[PBEsol] Mg₂CdSe₂Te (No. 36): CBM effective mass = 0.15 m_0
[SCAN+rVV10] Ge₂TiSiO₈ (No. 47): CBM effective mass = 0.93 m_0
[HISS+SOC] Ti₃Fe₅RuSi₃ (No. 44) (remark: doubtful): CBM effective mass = 0.45 m_0
[r2SCAN+rVV10] BaSnNb₂O₈ (No. 12) (remark: doubtful): CBM effective mass = 2.10 m_0